An F atom (bonded to S; F-S 1.66 Å) of intact adsorbed SF4 on amorphous HfO₂ surface with OH at an areal density of 6.7 nm⁻² (coverage 0.84 per nm²) was studied in HSE06 ΔSCF on r2SCAN+rVV10 geometries (remark: not checked against measurements; one small patch, and a learned potential made the glass), where its core-level F 1s binding-energy shift (relative to F bonded to S in gaseous SF4, 1.66 Å from its heavy neighbour) equals -1.14 eV.